Calculated properties

[PBEsol] AlCo2Mo (Fm-3m, no. 225): near-Fermi-level density of states (DOS, window half-width ≈ 0.2 eV) = 1.208 states/eV per atom, Fermi velocity averaged over the Fermi surface = 2.054 10⁵ m/s, Voigt–Reuss–Hill shear modulus = 68.34 GPa, aggregate Young's modulus Y (VRH) = 185.6 GPa, C11 = 251.7 GPa, C12 = 201.4 GPa
[vdW-DF-C09] AgF4Pt (C2/m, no. 12): near-Fermi-level density of states (DOS, window half-width ≈ 0.2 eV) = 0.698 states/eV per atom
[optB88-vdW] Mn3Ir (I4/mmm): near-Fermi-level density of states (DOS, window half-width ≈ 0.2 eV) = 1.409 states/eV per atom, spin polarisation in the vicinity of the Fermi level = 7.75 %, largest on-site spin moment = 0.504 μ_B; vs experimental value: Mn3Ir (L12 (AuCu3 type), Pm-3m): ordered moment 2.6 μB (for Mn)
[MS2] Al2CSn (R-3m, no. 166), cell parameters taken from GaAl2C: near-Fermi-level density of states (DOS, window half-width ≈ 0.2 eV) = 0.201 states/eV per atom, Fermi velocity averaged over the Fermi surface = 11.39 10⁵ m/s